α-cristobalite SiO2(101) with 4.9 single silanols per nm², loss peak (mostly the bend of OH bonded to Hf and Si) in the infrared difference spectrum (after less before, reacting groups only, field normal to the surface, 20 cm-1 line width) of the step O-HfCl3* + NH3 → O-HfCl2(NH2)* + HCl (earlier: HfCl4 binds at O-H and loses Cl as HCl), 1.6 nm² cell
functional: r2SCAN+rVV10
remark: such values missed their lab check in r2SCAN+rVV10; the product may have lower forms
band position (harmonic approximation): 1130 cm-1

bare Si(100), with buckled dimers (p(2×2)), band of the rock of CH3 bonded to N (the 3rd highest in wavenumber of 3 such; 2 modes per cell) at the reacting site after the step SiMe3(NMe2) → SiMe3* + NMe2*, 1.2 nm² cell
functional: DFT (PBEsol)
remark: the product may have lower forms
mean harmonic wavenumber weighted by IR intensity: 1041 cm-1

β-Si₃N₄(0001) functionalized with NH₂ at 6.0/nm² and NH at 6.0/nm², loss peak (mostly the scissor of NH2 bonded to Si) in the infrared difference spectrum (after less before, reacting groups only, field normal to the surface, 20 cm-1 line width) of the step N-H* + SiH3(NiPr2) → N-SiH3* + HNiPr2, cell area 1.5 nm²
functional: r2SCAN+rVV10
remark: such values missed their lab check in r2SCAN+rVV10; the product may have lower forms
band position (harmonic approximation): 1532 cm-1

hydroxylated α-Al₂O₃(0001) surface with 15.3 bridging OH groups per nm², band of the O-H stretch of hydrogen-bonded OH bonded to two Al and Hf (2 modes per cell) at the reacting site after the step O-H* + HfI4 → O-HfI3* + HI, cell area 1.4 nm²
functional: r2SCAN+rVV10
remark: such values missed their lab check in r2SCAN+rVV10; the product may have lower forms
mean harmonic wavenumber weighted by IR intensity: 3371 cm-1
ν̃_harm with H replaced by ²H: 2455 cm-1

m-hafnium oxide, pair made of C substituting for O and Lu substituting for Hf, charge +3, at a 3-fold site of O, C1 symmetry, local vibrational mode: the 3rd highest of 3, mostly of atoms other than the defect's C
functional: RPBE at r2SCAN's lattice
remark: its lab check passed, but had no case like this; the structure may be metastable in r2SCAN; may lie within the host's longitudinal optical band
harmonic wavenumber ν̃: 827 cm-1